{"compound": "PtGaGe", "space_group": "#216", "system": "(110) face, 8.4 Å film", "method": "r²SCAN+SOC", "remark": "doubtful", "density of states within about 0.2 eV of the Fermi level [states/eV per atom]": 0.516}
{"compound": "TiPt₂SSe₅", "space_group": "#156", "system": "Sb on the S site (SbS), 1 in 4", "method": "GFN1-xTB (tight binding)", "density of states within about 0.4 eV of the Fermi level [states/eV per atom]": 1.005}
{"compound": "K₂MoO₂S₂", "space_group": "#15", "system": "(001) face, 4.1 Å film", "method": "DFT-PBEsol", "surface energy [J/m²]": 0.15}
{"compound": "Ti₃MoCu₂", "space_group": "#123", "system": "(110) face, 4.4 Å film", "method": "DFT-r2SCAN", "surface energy [J/m²]": 2.03}
{"compound": "GaAl₂P₃", "space_group": "#36", "system": "(110) face, 7.6 Å film", "method": "rMGGAC", "remark": "doubtful: the run may have ended in a false, metastable or unconverged electronic or spin state", "electron affinity [eV]": 3.65}
{"compound": "V₁₁Ru", "space_group": "#12", "system": "W on the vanadium site (W_V) (site 1 of 5), 1 in 22", "method": "DFT-HSE06", "density of states within about 0.4 eV of the Fermi level [states/eV per atom]": 0.937}
{"compound": "MgMnZn₆", "space_group": "#38", "system": "(010) face, 12.4 Å film", "method": "DFT-r2SCAN", "calculated band gap [eV]": 0.00}
{"compound": "ordered Ta₀.₅Nb₀.₅C", "space_group": "#129", "method": "DFT-r2SCAN", "energy of formation [eV per atom]": -0.72}